1. V2Se (001) (P4/nmm): r2SCAN H adsorption energy (r2SCAN) 0.76 eV
2. ordered Hf0.75Ti0.25N (01-18) (R-3m): r2SCAN H adsorption energy (r2SCAN) -0.73 eV, S adsorption energy (r2SCAN) -2.53 eV, r2SCAN adsorption energy of H relative to that of S 1.79 eV
3. Co2Zr6N (10-4) (P21/c): r2SCAN H adsorption energy (r2SCAN) -1.388 eV
4. Ti6CO2 (P-31m), (0001) surface, slab: large: r2SCAN H adsorption energy (r2SCAN) -1.23 eV